Computed values

At the DD-RSH-CAM level, H₂Pb₃O₃I₂ (P1̄, triclinic) shows a calculated widest gap near the Fermi level of 3.719 eV and a calculated gap between filled and empty levels of 3.719 eV. At the DFT (PBEsol) level, a (0 0 1) slab of lithium ruthenium oxide (LiRuO₃) (Pnma, orthorhombic) (thickness t = 10.0 Å) shows a surface energy of 1.1 J/m2.